First-principles data

amorphous InGaZnO4, Ga atom (bonded to 5 O; 3.85 Å from the defect) at an O vacancy holding two H (charge 0; as two H on metals; the missing O was bonded to 3 In and 1 Zn; nearest metals Zn at 1.9 Å, In at 2.2 Å, In at 2.2 Å, In at 2.3 Å and Zn at 3.0 Å); r²SCAN (remark: such values missed their lab check; a learned potential made the glass); gallium-71 quadrupolar coupling C_Q 9.9 MHz; quadrupolar asymmetry parameter ηQ 0.46
noncrystalline SiO₂ surface with 4.1 OH per 100 Å², etch step (*O)2SiF2 + HF(g) + MeOH(g) → (*O)SiF3 + *OH + CH3OH(g) (HF breaking the Si-O back bond, with MeOH as the proton's relay; once the site has reacted with 1 HF), reacting Si: initial d(Si-F) = 1.57, 1.58 Å, d(Si-O) = 1.60, 1.61 Å, 1.61 Å bond broken, 1.45 nm² supercell; transition-state theory on HSE06-D3(BJ)//r²SCAN+rVV10 with a ωB97M-V cluster correction (remark: r2SCAN+rVV10 missed its lab check on barriers; a higher saddle may lie on the way; one patch of a glass that a learned potential made; one site of one small amorphous model; the products lie above the transition state; the surface is metastable, as it has a lower form); log10 of the rate constant in s⁻¹ for reaction from the adsorbed state at 25 °C 2.3; log10 of the rate constant in s⁻¹ for reaction from the adsorbed state at 250 °C 6.3; log10 of the rate constant in s⁻¹ for reaction from the adsorbed state at 600 °C 8.4